DFT results

With DFT-r2SCAN, we obtain for K2CaPbF6 (space group P21/c) an average net Bader charge per K atom of 0.89 e, an average net Bader charge per Ca atom of 1.67 e, an average net Bader charge per Pb atom of 1.58 e and an average net Bader charge per F atom of -0.84 e.

With DFT-r2SCAN, we obtain for Ca2CeH8 (space group Immm, orthorhombic) a mean Bader atomic volume of calcium of 12.7 Å3, a mean Bader atomic volume of cerium of 17.6 Å3 and a mean Bader atomic volume of hydrogen of 8.6 Å3.

Calculations on Ba3Mg7Zn2 (space group R-3m, rhombohedral) with DFT-r2SCAN yield a number of electrons in occupied 5p states per Ba atom of 6.0, a mean energy of the filled barium 5p states measured from the Fermi level of -14.11 eV, a number of electrons in occupied 3d states per Zn atom of 10 and a mean energy of the filled zinc 3d states measured from the Fermi level of -7.45 eV.

Calculations on CaIn2As2 (space group R-3m, rhombohedral) with r²SCAN+rVV10 yield an average net Bader charge per Ca atom of 1.44 e, an average net Bader charge per In atom of 0.59 e and an average net Bader charge per As atom of -1.31 e.

With DFT-r2SCAN, we obtain for Y5In2Bi (space group I4/mcm, tetragonal) a ρλ product along the least favorable axis of 45.9 ×10⁻¹⁶ Ω m² and a transport spin polarisation of 45 %.

With DFT-r2SCAN, we obtain for Ti6CoPd5 (space group C2/m, monoclinic) a highest spin moment in any atom-centred sphere of 1.49 μB.

With DFT-r2SCAN, we obtain for SrMgAg4 (space group F-43m, cubic) a number of electrons in occupied 4d states per Ag atom of 9.9 and a mean energy of the filled silver 4d states measured from the Fermi level of -4.87 eV.

With DFT-r2SCAN, we obtain for TaW (space group Cm, monoclinic) a cell volume per atom of 16.8 Å3/atom.

With DFT-r2SCAN, we obtain for NiAl (space group P213, cubic) a position of the reflectivity dip of 620 nm and a reflectance at the dip of 41 %.

Calculations on Cs2Au3Sb4 (space group Fmmm) with r²SCAN+rVV10 yield an ε′(633 nm) of 12 and an ε″(633 nm) of 11.

With r²SCAN+rVV10, we obtain for PtSbTe (space group Pmn21, orthorhombic) an ε2^inter(0.5 eV) of 52, an ε2^inter(0.75 eV) of 25, an ε2^inter(1 eV) of 18, an ε2^inter(1.25 eV) of 13, an ε2^inter(1.5 eV) of 14 and an ε2^inter(2 eV) of 18.

Calculations on V2Sb (space group I4/mmm, tetragonal) with DFT-r2SCAN yield a modulus of rigidity (G) of 54.6 GPa, a Young's modulus E of 136 GPa, a Poisson's ratio of 0.24, a ρ of 6.79 g cm⁻³, a bulk modulus (K) of 88.5 GPa and a universal anisotropy index A^U of 0.55.